Calculated properties

1. Sr2BiRuO6 (space group C2/m, No. 12): r²SCAN shifted to the HSE06 gap refractive index along the b axis at 589 nm 2.62, refractive index at 589 nm nearly normal to the bc plane 2.90, n (λ = 589 nm, E at 8° to c) 2.67
2. Fr2CeAg2Te4 (space group C2/m, No. 12): r²SCAN+rVV10 electron effective mass for density of states calculations 24 m_0, effective density of states in the conduction band at room temperature 2.9e+21 cm⁻³, CB1–CB2 separation 0.01 eV, hole effective mass 1.1 m_0, mdh* 2.9 m_0, Nv at room temperature 1.3e+20 cm⁻³